First-principles data

r2SCAN+rVV10 predicts that the (010) face of IrSbS (space group Pca2₁) has an ionization potential (IP) of 5.6 eV.

r2SCAN+U+rVV10 with the gap of HSE06, with independent particles gives Ca2V3O8 (space group C2/m) a film k at 248 nm of 0.48 and a n (film, λ = 248 nm) of 2.69.

r2SCAN+rVV10 gives CdBa (space group Cmcm) a cell volume per atom of 39 Å³ per atom.

DFT (r2SCAN) gives NbZr₂C₂ (space group C2/m) a density ρ of 6.69 g/cm3, an energy relative to competing phases of 81 meV atom⁻¹, an E_coh of 7.36 eV per atom and a D(EF) of 0.47 per eV per atom.

the bands' velocities (r2SCAN, with PBEsol's spin-orbit correction) predicts that La4GeTe3 (space group I4/mmm) (spin-orbit: if heavy) has a bare plasma frequency from the r2SCAN functional, after any correction for spin-orbit effects of 3.56 eV.

DFT (r2SCAN) gives MnFe4 (space group Fmmm) a ΔHf of 0.1 eV per atom.

HSE06, on the structure from r2SCAN+U+rVV10, of the electrons alone, at long wavelengths predicts that cesium tetrachloromanganate(II) (space group I4/mmm) has a refractive index n (HSE06) of 1.659 and a HSE06 birefringence of 0.027.

DD-r2SCANH predicts that kilchoanite (tricalcium disilicate) has a theoretical band gap of 8.4 eV.